DFT results

Crystal & System & Functional & Remark & d$_{min}$(Ge–X), X = any neighbouring atom [Å] \\
\hline
an extra Ge atom in hydrogenated amorphous silicon carbonitride (SiCN:H) with 39% H & charge 0, mean over cells' lowest sites & r²SCAN & this method missed its lab check; the glass is a bond-switching model & 1.77 \\
an extra Ge atom in amorphous InGaZnO4 & charge +4, mean over cells' lowest sites & r²SCAN & this method missed its lab check; a learned potential made the glass & 1.75 \\